Calculated properties

Calculations on a surface O atom (bonded to 4 Al; 2.6 Å below the adsorbate-free surface's top heavy atom; one of 2 alike) beside reacted GaMe3 (split into C2H6Ga (on O) and CH3 (on Al)) on bare a-Al2O3 (coverage 0.90 per nm²) with r2SCAN+rVV10 (remark: one small patch, and a learned potential made the glass; other products may be lower) yield a shortest bond length O-Al of 1.83 Å and a longest bond length O-Al of 2.10 Å.